Computed values

formula	space group	case	theory	remark	result
interstitially incorporated P in amorphous MoN	-	seeded in the largest open-volume sites and relaxed, site-averaged	PBEsol on r2SCAN geometries	the same calculation in r2SCAN missed its lab check; a learned potential made the glass; single hops understate the barrier to diffusion	Em of the easiest single hop 1.66 eV; insertion energy at the transition state of the easiest hop, with respect to bulk P 1.67 eV
a bilayer of GaSe-type Ga2SeTe (Se-Ga-Ga-Te from the bottom) on GaSe-type Ga2SeTe (Te-Ga-Ga-Se from the bottom) in AbbA BaaB stacking	-	sites lettered from the bottom, anions in capitals	rev-vdW-DF2	not checked against measurements	interlayer shear mode of rigid layers 11.8 cm^-1; interlayer breathing mode frequency in the rigid-layer approximation 23.6 cm^-1
Bi diffusion along the Σ5 (210)[001] symmetric tilt grain boundary in fcc Cu	-	-	RPBE	the same calculation in r2SCAN missed its lab check; may depend on the cell's width	activation energy difference relative to bulk diffusion, along the easiest direction 0.18 eV; activation enthalpy of s·δ·Dgb relative to volume diffusion, lowest-energy direction -1.40 eV
non-crystalline SiBCN with 8 atom % H (represented by Si28B24N54C8H10)	-	reaction Si-C + CH3OH → Si-OCH3 + H-C of one molecule with one Si-C bond, for one representative 1.9 Å Si–C bond, attacked Si coordinated by 2 N and 2 C, leaving C by 2 B and 2 Si, at 95°, 115° and 130° to the breaking bond	transition-state theory on r2SCAN+rVV10	not checked against measurements; the glass is a bond-switching model; other bonds change too; this glass's gap and easiest reactions may be those of defects; may be several orders of magnitude too high; the attacked bond doesn't fully break; no tunnelling or back reaction	common logarithm of the rate per bond in s⁻¹ at sorption equilibrium with 1 bar of gas at 25 °C -51.7
wurtzite GaN	P63mc	Mn on Ga's site next to Si on Ga's site, charge +1, spin 2, about Cs symmetry, nucleus: Mn with 4 N at 1.94 to 2.09 Å, part of the defect and with the most spin	PBEsol on HSE06 geometries	transition-metal guests' couplings missed their lab check; the orbital term is left out, and may be large	isotropic ⁵⁵Mn HFC a_iso -79.8 MHz; uniaxial hyperfine parameter b of manganese-55 (defined by A∥ = a + 2b) 19.3 MHz
amorphous Ga-Zn-O with Ga:Zn = 5:1	-	Ga atom (with a share of the trapped electrons; neighbours O at 1.84, 1.86 and 1.89 Å; nearest metal Ga at 2.83 Å; 1.71 Å from the defect) at an O vacancy (charge 0; the missing O was bonded to 2 Ga and 1 Zn; nearest metals Zn at 1.6 Å, Ga at 1.7 Å, Ga at 1.7 Å, Ga at 3.2 Å and Ga at 3.7 Å)	HSE06 on r2SCAN geometries	such values missed their lab check; a learned potential made the glass	⁷¹Ga NMR quadrupolar coupling parameter C_Q 21.3 MHz; EFG tensor asymmetry 0.58
crystalline InGaZnO4 (R3m) at a substitutional Mn doping level of 1.4×10²¹/cm³ (Ga-site fraction 11.1%)	-	Ga/Zn layer-ordered crystal, periodic neutral dopants, pristine r2SCAN cell, no SOC	TASK on r2SCAN geometries	not checked against measurements	doped-to-undoped conduction band velocity ratio at the filling level for one electron per dopant, corrected for supercell band folding 0.97; spectral weight of the unfolded conduction band at the hypothetical EF for n = N_dopant 96 %; Mn contribution to the conduction band at the energy reached by filling it with one electron per dopant 2.0 %; contribution of the replaced host atom to the conduction band before doping, at the Fermi level for one electron per dopant 2.1 %
Cu2Al3	P-3m1, No. 164	vacancy–O defect pair (V(Al)–O(i)), Al vacancy at Wyckoff 1a	LAK + defect scattering theory	not checked against measurements; only metastable, as the same atoms are lower as a pair	orientationally averaged specific residual resistivity (dilute limit) 31.2 μΩ cm per at.%
rhombohedral LaAlO3	R-3c, No. 167	vacancy–N defect pair (V(Al)–N(O)), charge +2, C1 symmetry, further mode above the host's phonon bands: the only one, largest on an O with 2 Al and 2 La as neighbours	r2SCAN meta-GGA	-	harmonic vibrational wavenumber 867 cm^-1
thermal ALD of NiAl on Al-terminated NiAl(100) from Ni(tmeda)Cl2, then Al(C2H5)3	-	doses: 10 Pa for 2 s then 100 Pa for 10 s, with 5 s purges, tmeda: tetramethylethylenediamine	a mean-field microkinetic model on optB88-vdW//rev-vdW-DF2 (worse than guessing on published processes)	this model missed its lab check; growth from the precursor alone may be false; the precursor already loosens a ligand as it lands; the model has no sink for the precursor's carbon, so any that stays limits growth; unlimited, CVD-like growth from an endless supply of gas, off the film's composition, with solid C favoured; the amount may depend on the film's assumed reach; the co-reactant alone keeps depositing its own metal	net growth per cycle of aluminum at a deposition temperature of 300 °C 1300 atoms/nm²; net growth per cycle of nickel at a deposition temperature of 300 °C 32 atoms/nm²; net growth per cycle of aluminum at a deposition temperature of 400 °C 4600 atoms/nm²; net growth per cycle of nickel at a deposition temperature of 400 °C 31 atoms/nm²
otherwise adsorbate-free InAs(110) surface	-	reaction Ga(CH3)2* → GaCH3* + CH3* (decomposition of an adsorbed fragment; the group's CH3 moves to a surface In atom that is bonded to its site, and its Ga atom bonds to a surface As atom that is two bonds from its site) at two bonded surface atoms (In-CH3 and As-Ga(CH3)2), 1.57 nm² slab cell	r2SCAN+rVV10	-	R(C-In) in the transition-state geometry, new bond 2.32 Å; R(Ga-As) in the transition-state geometry, new bond 2.57 Å; d(Ga–C) at the TS (bond cleaved) 2.49 Å; lower bound on the imaginary frequency of the transition state 137 cm^-1
aqueous [Ir(NH3)2(H2O)4]⁴⁺	-	octahedral, doublet	ωB97M-V/SMD//B3LYP-D4 with 12 explicit outer waters	a species often fell apart among outer waters	summed IAO partial charge of the outer waters 1.10 e
reaction Rh(hfac)(CO)2* → Rh(CO)2* + hfac* on Rh(111) precovered with 11.4 Al per nm²	-	1.57 nm² cell, hfac: hexafluoroacetylacetonate	r2SCAN+rVV10//rev-vdW-DF2	the same calculation in rev-vdW-DF2 missed its lab check on clean surfaces' barriers; the layer has a lower arrangement that the search missed; the surface itself rearranges; the search may have missed a lower arrangement of the layer; the slab's lower magnetic state isn't used; it binds differently on the clean surface	ΔEa,app (covered − clean), with gas-phase reference states -2.18 eV
atomic O on the N-terminated ε-TaN(10-11) surface	-	the most weakly bound atom of an adsorbed layer of 9.5 O atoms/nm² (8 per cell), with the others left on the surface, most stable site	rev-vdW-DF2	the layer reconstructs the surface, and other reconstructions may be lower; metastable, as a structure with a displaced host atom lies lower	height of O relative to the top atomic plane of the clean surface 0.56 Å; nearest-neighbor O–Ta distance 1.90 Å; distance d_O–O to the nearest neighbouring O of the overlayer 2.64 Å; Bader effective charge of O -1.06 e
adsorbate-free Co(0001)	-	surface Co atom (bonded to 9 Co, and to Ga of the adsorbate; 0.2 Å above the adsorbate-free surface's top heavy atom; one of 3 alike) beside intact adsorbed GaEt3, surface concentration Γ = 1.19 nm⁻²	r2SCAN ΔSCF on r2SCAN+rVV10 geometries	its lab check passed, but had no case like this; at best metastable, as a reacted form is lower; about the mean of a spin-split line	XPS chemical shift of Co 2p3/2 from the substrate component -0.12 eV; initial-state component of the Co 2p3/2 binding energy shift with respect to the substrate line -0.17 eV; final-state relaxation term in BE(Co 2p3/2) − BE(substrate Co 2p3/2) 0.05 eV
rutile GeO2	P42/mnm, No. 136	Ti interstitial (Ti(i)), optimal growth conditions for doping, Ti at -4.55 eV on a chemical-potential scale where the pure element is 0	r2SCAN with HSE06 band edges + a hydrogenic model with r2SCAN's band mass	a lower state may be missing; not checked against measurements	formation energy in the +1 charge state with the Fermi level at the valence band maximum 3.64 eV; formation energy in the 0 charge state with the Fermi level at the valence band maximum 7.37 eV
amorphous SiO2 with an areal fluorine density of 4.1 atoms/nm²	-	etch step (*O)2SiF2 + CF3(g) → (*O)SiF2• + *OCF3 (CF3• breaking the Si-O back bond, from the O side), 1.45 nm² cell, site where one silicon atom initially has bonds of 1.56 and 1.58 Å to fluorine and 1.60 and 1.61 Å to oxygen and loses the 1.61 Å bond	RPBE//r2SCAN+rVV10	not checked against measurements; one patch of a glass that a learned potential made; one site of one small amorphous model; the surface is metastable, as it has a lower form	binding energy of the reactant to the surface (negative if bound) 0.38 eV; energy of reaction (infinitely separated reactants to product) 2.29 eV; relative energy of the product at the best site found (separated reactants as zero) 1.78 eV
Ga_Ni defect 3.3 Å beneath the Ni/Si-terminated (010) surface of NiSi	-	cell edges b₀ < a₀ < c₀	rev-vdW-DF2	this method missed its lab check on pure metals	substitution energy ΔE_sub (Ga source: GaH3 gas minus 3/2 H2, Ni sink: bulk ferromagnetic Ni) 0.86 eV; segregation energy relative to the equivalent site 5.0 Å below the surface (negative if this site is favored) -0.09 eV
otherwise H-saturated Si(110)	-	reaction SiH3CH3(g) → SiH3* + CH3* (dissociative adsorption) at two top atoms that face each other across a trough (bare Si and bare Si), 1.25 nm² slab cell	r2SCAN+rVV10	-	d(Si–Si) at the TS (bond formed) 3.01 Å; R(C-Si) in the transition-state geometry, new bond 2.14 Å; d(Si–C) at the TS (bond cleaved) 2.07 Å; lower bound on the imaginary frequency of the transition state 311 cm^-1
the first intermediate in the aqueous cleavage of the Si-N bond of SiF3-N(SiH3)2 (a cluster model of silicon nitride) by acid hydrolysis with H3O⁺	-	1 further explicit water, etchant at 1 mol/L, associative path; at this point: adduct	B3LYP-D4/C-PCM	-	Si–N distance to the leaving group 1.700 Å; Si–O distance to the incoming group 1.980 Å; angle between the newly formed bond and the leaving-group bond 90 °
Si2Cl6 on F-covered, Si-terminated TiSi2(111) (C54 phase, F coverage 13.2 nm⁻²)	-	simulation cell of 1.36 nm² in the surface plane	rev-vdW-DF2	the surface itself rearranges; the layer rearranges into a lower form than its reference; the layer has a lower arrangement that the search missed; the search may have missed a lower arrangement of the layer; may include a further rebuilding of the surface; the layer is metastable	d_Cl–Si of the adsorbed species 2.05 Å; Si–Si bond distance in the adsorbate 2.37 Å
Si2N2O	Cmc21	Al on Si's site next to P on Si's site, in its lowest form at each charge	HSE06 hybrid DFT	the supercell may bias an open shell's anisotropy; not checked against measurements	min eig(Pij), elastic dipole tensor, q = +1, EF − E_VBM = 0 (positive for expansion) -2.6 eV; middle principal elastic dipole moment at charge +1, Fermi level at VBM (sign convention: positive expands the crystal) -0.2 eV; highest principal component of the elastic dipole tensor, P_max (charge state +1, Fermi level at the valence band maximum, positive for expansion of the host) 1.7 eV
single Ge atom adsorbed on Al(100)	-	-	RPBE	not checked against measurements	Eb of the adatom relative to the free atom (negative = bound) -3.775 eV
hydroxylated bixbyite Y2O3(111), with 3.1 bridging OH per nm²	-	reaction OH* + MeOH → OMe* + H2O (surface group's replacement), 1.94 nm² cell	transition-state theory on rev-vdW-DF2//r2SCAN+rVV10	not checked against measurements; the product isn't quite the equation's; the products lie above the transition state	log10(k/s⁻¹) from the adsorbed state at 100 °C 8.6; log10(k/s⁻¹) from the adsorbed state at 200 °C 9.5; log10(k/s⁻¹) from the adsorbed state at 300 °C 10.1; log10(k/s⁻¹) from the adsorbed state at 400 °C 10.5